First-principles data

According to HSE06//r2SCAN+rVV10, the reaction O(surface) + 2 HF(g) → 2 F(surface) + H2O(g) on rearranged F-bearing amorphous SiO$_2$ surface in which 0.7 O atoms per nm² have each been replaced by 2 F (1.45 nm² cell) (remark: not checked against measurements; one patch of a glass that a learned potential made) has an average reaction energy from zero to this coverage of -1.25 eV. At the LAK on r2SCAN geometries level, an O atom (bonded to 2 In and 1 Zn; 2.52 Å from the defect) at interstitial H (charge -1; as a hydroxyl; nearest metals Zn at 2.5 Å, In at 2.7 Å, Zn at 2.7 Å, Ga at 3.0 Å and Zn at 3.2 Å) in underdense amorphous InGaZnO$_4$ of density 5.24 g/cm³ (remark: such values missed their lab check; a learned potential made the glass; metals trap two of the electrons, and in HSE06 such forms are almost never as stable as charge +1; includes a lasting rearrangement of the glass) shows an electric quadrupole coupling constant C_Q of the O-17 nucleus of 4.30 MHz. At the r2SCAN-D4//ωB97X-D3(BJ) level, the pre-reaction adduct of Mo(CO)5 and Si(OH)2(OSiH3)2 on the gas-phase pathway to MoH(OSi(OH)(OSiH3)2)(CO)5 (singlet; second reactant: a molecular model of a geminal silanol; surface modeled: silica) (remark: not checked against measurements) shows a H$_{rel}$ (298 K, separated reactants as zero) of -91.9 kJ/mol. According to PBEsol on r2SCAN+rVV10 geometries, a free-standing slab model of the anatase (I41/amd) TiO$_2$ (112) surface containing 6 cation layers (with 3 HF taken up on each face per 29 Å² cell) (remark: not checked against measurements) has a surface energy (mean of both faces, relative to the crystal and free HF at 0 K) of -1.0 J/m^2 and a reaction energy per HF taken up by the bare film (negative if exothermic) of -1.163 eV.